Computed values

We ran r²SCAN on cubic NbC and found that its density of states within about 0.2 eV of the Fermi level is 0.354 states/eV per atom, its mean Fermi velocity is 8.416 10⁵ m/s, its Drude plasma energy (mean over directions) is 7.657 eV and its resistivity times mean free path, ρλ (mean over directions) is 7.162 10⁻¹⁶ Ω m². We ran optB88-vdW on γ-TiAl (space group P4/mmm) (+1.5% biaxial strain in the (001) plane) and found that its density of states within about 0.2 eV of the Fermi level is 0.913 states/eV per atom, its mean Fermi velocity is 3.622 10⁵ m/s, its Drude plasma energy (mean over directions) is 4.731 eV, its Drude plasma energy (in the basal plane) is 4.937 eV, its Drude plasma energy (along c) is 4.289 eV and its resistivity times mean free path, ρλ (mean over directions) is 9.022 10⁻¹⁶ Ω m². When B32 NaIn is calculated with GGA-PBEsol, the density of states within about 0.2 eV of the Fermi level is 0.237 states/eV per atom, the mean Fermi velocity is 7.510 10⁵ m/s, the Drude plasma energy (mean over directions) is 3.684 eV and the resistivity times mean free path, ρλ (mean over directions) is 29.20 10⁻¹⁶ Ω m². When intermetallic Ag$_2$Sn (space group R$\bar{3}$m) is calculated with GGA-PBEsol, the density of states within about 0.2 eV of the Fermi level is 0.289 states/eV per atom, the Drude plasma energy (mean over directions) is 7.960 eV, the Drude plasma energy (in the basal plane) is 8.360 eV, the Drude plasma energy (along c) is 7.093 eV, the resistivity times mean free path, ρλ (mean over directions) is 9.800 10⁻¹⁶ Ω m² and the resistivity times mean free path, ρλ (in the basal plane) is 8.913 10⁻¹⁶ Ω m².